Task: estimate the LAK on r2SCAN geometries result for an O atom (bonded to 3 In and 1 Ga; 3.11 Å from the defect) at an O vacancy (charge 0; the missing O was bonded to 2 In and 2 Zn; nearest metals In at 2.0 Å, In at 2.2 Å, Zn at 2.6 Å, Zn at 3.1 Å and In at 3.7 Å) in amorphous multicomponent oxide with In, Ga and Zn cations in a mole ratio of 2:1:2 (remark: such values missed their lab check; a learned potential made the glass; it may ionize in a larger cell).
Answer: quadrupole coupling C_Q of ¹⁷O 2.87 MHz

Q: What does LAK on r2SCAN geometries give for an O atom (bonded to 1 In and 3 Zn; 3.59 Å from the defect) at interstitial H (charge -1; as a hydroxyl; nearest metals Zn at 2.4 Å, Zn at 2.4 Å, In at 2.5 Å, In at 2.6 Å and Zn at 3.4 Å) in amorphous In-Zn-O with In:Zn = 1:3 (remark: such values missed their lab check; a learned potential made the glass; it may ionize in a larger cell; metals trap two of the electrons, and in HSE06 such forms are almost never as stable as charge +1)?
A: The quadrupole coupling C_Q of ¹⁷O is -2.77 MHz.

Task: estimate the r2SCAN meta-GGA result for an O atom (bonded to 3 In; 3.50 Å from the defect) at an O vacancy (charge +2; the missing O was bonded to 4 In; nearest metals In at 2.1 Å, In at 2.4 Å, In at 2.5 Å, In at 2.6 Å and Zn at 3.7 Å) in amorphous In-Ga-Zn oxide (In:Ga:Zn = 5:1:3) (remark: such values missed their lab check; a learned potential made the glass).
Answer: quadrupole coupling C_Q of ¹⁷O 5.99 MHz and field-gradient asymmetry η 0.58

Q: What does HSE06 on r2SCAN geometries give for an O atom (bonded to 3 In and 1 Ga at 1.93 to 2.30 Å) in amorphous multicomponent oxide with In, Ga and Zn cations in a mole ratio of 4:1:1 (defect-free quenched configuration #1) (remark: such values missed their lab check; a learned potential made the glass; the sign means little, as η is near 1)?
A: The quadrupole coupling C_Q of ¹⁷O is 1.73 MHz.

Q: What does r2SCAN with semicore states give for an O atom (bonded to 3 In at 2.03 to 2.07 Å) (the lower in coupling of 2 such) in amorphous In2O3 (defect-free, quenched sample 2) (remark: such values missed their lab check; a learned potential made the glass)?
A: The quadrupole coupling C_Q of ¹⁷O is 4.72 MHz.

Task: estimate the r2SCAN meta-GGA result for an O atom (bonded to 1 In and 2 Zn; 3.56 Å from the defect) at an O vacancy (charge 0; the missing O was bonded to 1 Ga and 3 Zn; nearest metals Ga at 1.6 Å, Zn at 1.7 Å, Zn at 2.5 Å, Zn at 2.6 Å and Zn at 3.7 Å) in amorphous InGaZnO4 of low density (5.24 g/cm³) (remark: such values missed their lab check; a learned potential made the glass).
Answer: quadrupole coupling C_Q of ¹⁷O 4.92 MHz and field-gradient asymmetry η 0.45

Task: estimate the LAK on r2SCAN geometries result for an O atom (bonded to 2 Ga and 1 Zn at 1.84 to 1.90 Å) in amorphous multicomponent oxide with In, Ga and Zn cations in a mole ratio of 1:3:2 (defect-free quenched configuration #1) (remark: such values missed their lab check; a learned potential made the glass).
Answer: quadrupole coupling C_Q of ¹⁷O 4.96 MHz

Q: What does HSE06 on r2SCAN geometries give for an O atom (bonded to 2 In, 1 Ga and 1 Zn at 1.86 to 2.39 Å) in amorphous multicomponent oxide with In, Ga and Zn cations in a mole ratio of 2:3:1 (defect-free quenched configuration #1) (remark: such values missed their lab check; a learned potential made the glass; the sign means little, as η is near 1)?
A: The quadrupole coupling C_Q of ¹⁷O is -2.81 MHz.

Q: What does HSE06 on r2SCAN geometries give for an O atom (bonded to 4 In; 2.72 Å from the defect) at an O vacancy (charge +2; the missing O was bonded to 4 In; nearest metals In at 2.3 Å, In at 2.3 Å, In at 2.3 Å, In at 2.5 Å and In at 3.3 Å) in amorphous In-Zn-O with In:Zn = 1:1 (remark: such values missed their lab check; a learned potential made the glass; the structure isn't a minimum in HSE06; includes a lasting rearrangement of the glass)?
A: The quadrupole coupling C_Q of ¹⁷O is 3.34 MHz.

Q: What does LAK on r2SCAN geometries give for an O atom (bonded to 2 In, 1 Ga and 1 Zn at 1.83 to 2.33 Å) in amorphous multicomponent oxide with In, Ga and Zn cations in a mole ratio of 10:1:1 (defect-free quenched configuration #2) (remark: such values missed their lab check; a learned potential made the glass)?
A: The quadrupole coupling C_Q of ¹⁷O is 3.22 MHz.

Task: estimate the r2SCAN meta-GGA result for an O atom (bonded to 1 In and 2 Ga; 3.69 Å from the defect) at interstitial H (charge +1; as a hydroxyl; nearest metals Zn at 2.4 Å, In at 2.6 Å, Ga at 2.7 Å, In at 3.1 Å and In at 3.1 Å) in amorphous multicomponent oxide with In, Ga and Zn cations in a mole ratio of 3:1:1 (remark: such values missed their lab check; a learned potential made the glass).
Answer: quadrupole coupling C_Q of ¹⁷O 5.14 MHz and field-gradient asymmetry η 0.51

Q: What does HSE06 on r2SCAN geometries give for an O atom (bonded to 1 In, 1 Ga and 1 Zn; to 2 In, 1 Ga and 1 Zn without the defect; 2.34 Å from the defect) at an O vacancy holding one H (charge +1; as H on metal; the missing O was bonded to 3 In and 1 Ga; nearest metals Ga at 2.1 Å, In at 2.2 Å, In at 2.3 Å, In at 2.6 Å and Zn at 3.6 Å) in amorphous multicomponent oxide with In, Ga and Zn cations in a mole ratio of 3:2:1 (remark: such values missed their lab check; a learned potential made the glass)?
A: The quadrupole coupling C_Q of ¹⁷O is 5.89 MHz.

Task: estimate the HSE06 on r2SCAN geometries result for an O atom (bonded to 1 In and 3 Zn; 3.03 Å from the defect) at an O vacancy holding one H (charge +1; as H on metal; the missing O was bonded to 1 In, 1 Ga and 2 Zn; nearest metals Zn at 1.9 Å, Ga at 1.9 Å, In at 2.2 Å, Zn at 2.4 Å and In at 3.4 Å) in amorphous multicomponent oxide with In, Ga and Zn cations in a mole ratio of 1:1:2 (remark: such values missed their lab check; a learned potential made the glass).
Answer: quadrupole coupling C_Q of ¹⁷O 4.59 MHz

Task: estimate the r2SCAN meta-GGA result for an O atom (bonded to 3 In and 1 Ga at 2.02 to 2.30 Å) in amorphous In-Ga-O with In:Ga = 3:1 (defect-free quenched configuration #3) (remark: such values missed their lab check; a learned potential made the glass).
Answer: quadrupole coupling C_Q of ¹⁷O 1.87 MHz and field-gradient asymmetry η 0.43

Task: estimate the LAK on r2SCAN geometries result for an O atom (bonded to 1 In and 2 Ga; 2.78 Å from the defect) at an O vacancy (charge +2; the missing O was bonded to 1 In and 2 Ga; nearest metals Ga at 1.7 Å, Ga at 1.8 Å, In at 2.1 Å, Ga at 3.0 Å and Ga at 3.2 Å) in amorphous In-Ga-O with In:Ga = 1:1 (remark: such values missed their lab check; a learned potential made the glass).
Answer: quadrupole coupling C_Q of ¹⁷O 4.48 MHz

Q: What does HSE06 on r2SCAN geometries give for an O atom (bonded to 3 In and 1 Ga; 3.15 Å from the defect) at interstitial H (charge +1; as a hydroxyl; nearest metals Ga at 2.4 Å, In at 2.4 Å, Ga at 2.6 Å, Ga at 2.6 Å and In at 2.8 Å) in amorphous In-Ga oxide (In:Ga = 2:1) (remark: such values missed their lab check; a learned potential made the glass; includes a lasting rearrangement of the glass)?
A: The quadrupole coupling C_Q of ¹⁷O is -3.46 MHz.

Task: estimate the r2SCAN with semicore states result for an O atom (bonded to 3 In and 1 Zn at 2.01 to 2.21 Å) in amorphous multicomponent oxide with In, Ga and Zn cations in a mole ratio of 2:1:1 (defect-free quenched configuration #3) (remark: such values missed their lab check; a learned potential made the glass).
Answer: quadrupole coupling C_Q of ¹⁷O 4.27 MHz

Task: estimate the LAK on r2SCAN geometries result for an O atom (bonded to 3 Ga; 2.65 Å from the defect) at interstitial H (charge -1; as H on metal; nearest metals Ga at 1.5 Å, Ga at 2.8 Å, Ga at 3.1 Å, Ga at 3.3 Å and In at 3.4 Å) in amorphous In-Ga oxide (In:Ga = 1:5) (remark: such values missed their lab check; a learned potential made the glass; usually not the lowest form at this charge).
Answer: quadrupole coupling C_Q of ¹⁷O 5.14 MHz

Q: What does HSE06 on r2SCAN geometries give for an O atom (bonded to 4 In; 2.68 Å from the defect) at an O vacancy (charge 0; the missing O was bonded to 4 In; nearest metals In at 1.7 Å, In at 2.1 Å, In at 2.2 Å, In at 2.4 Å and Ga at 3.4 Å) in amorphous multicomponent oxide with In, Ga and Zn cations in a mole ratio of 3:1:2 (remark: such values missed their lab check; a learned potential made the glass; includes a lasting rearrangement of the glass)?
A: The quadrupole coupling C_Q of ¹⁷O is -3.44 MHz.

Task: estimate the HSE06 on r2SCAN geometries result for an O atom (bonded to 2 In and 1 Zn; 2.90 Å from the defect) at interstitial H (charge -1; as H on metal; nearest metals Zn at 1.6 Å, In at 2.1 Å, In at 3.1 Å, In at 3.6 Å and Zn at 3.6 Å) in amorphous In-Zn-O with In:Zn = 2:1 (remark: such values missed their lab check; a learned potential made the glass; usually not the lowest form at this charge).
Answer: quadrupole coupling C_Q of ¹⁷O 5.73 MHz

Task: estimate the r2SCAN with semicore states result for an O atom (bonded to 3 Ga at 1.82 to 1.93 Å) in a-Ga₂O₃ (defect-free quenched configuration #2) (remark: such values missed their lab check; a learned potential made the glass).
Answer: quadrupole coupling C_Q of ¹⁷O 6.46 MHz

Task: estimate the LAK on r2SCAN geometries result for an O atom (bonded to 3 Ga; 2.96 Å from the defect) at interstitial H (charge -1; as a hydroxyl; nearest metals Ga at 2.5 Å, Ga at 2.5 Å, Zn at 2.6 Å, Zn at 2.7 Å and Ga at 3.1 Å) in amorphous Ga-Zn-O with Ga:Zn = 2:1 (remark: such values missed their lab check; a learned potential made the glass; metals trap two of the electrons, and in HSE06 such forms are almost never as stable as charge +1; includes a lasting rearrangement of the glass).
Answer: quadrupole coupling C_Q of ¹⁷O 5.96 MHz

Q: What does HSE06 on r2SCAN geometries give for an O atom (bonded to 2 In and 2 Zn; 2.66 Å from the defect) at interstitial H (charge -1; as H on metal; nearest metals In at 1.9 Å, In at 1.9 Å, Ga at 2.8 Å, Ga at 2.9 Å and In at 3.2 Å) in amorphous In-Ga-Zn oxide (In:Ga:Zn = 4:2:3) (remark: such values missed their lab check; a learned potential made the glass; usually not the lowest form at this charge)?
A: The quadrupole coupling C_Q of ¹⁷O is 2.72 MHz.

Task: estimate the HSE06 on r2SCAN geometries result for an O atom (bonded to 1 Ga and 2 Zn; 3.30 Å from the defect) at an O vacancy (charge 0; the missing O was bonded to 2 In and 2 Zn; nearest metals In at 1.8 Å, In at 2.2 Å, Zn at 2.4 Å, Zn at 3.0 Å and Zn at 3.4 Å) in amorphous In-Ga-Zn oxide (In:Ga:Zn = 1:1:4) (remark: such values missed their lab check; a learned potential made the glass; it may ionize in a larger cell).
Answer: quadrupole coupling C_Q of ¹⁷O 3.07 MHz